Simulation summary

Compound; Symmetry; Theory; Result; experimental value
HgAs2O3; P6/mmm; hybrid DFT (HSE06); calculated minimum vertical gap between the valence and conduction bands 1.61 eV; -
defect chalcopyrite MgGa2Se4; -; HSE06+D3; ΔH_f -0.92 eV per atom; -
monoclinic Rb2MoO4; -; DFT (r2SCAN); ΔH_f -2.27 eV per atom; formation enthalpy = -1493.7 kJ/mol
type-A epitaxial PtSi2 on 2.5 × 10²⁰ cm⁻³ doped Si; -; r2SCAN; "Φ_Bn 0.641 eV; penetration of E_F into the bands of the slab 0.00 eV; log10 of ρ_c for the n-type contact -8.40 Ω cm²; log₁₀(p-type contact resistivity ρ_c) -8.98 Ω cm²"; -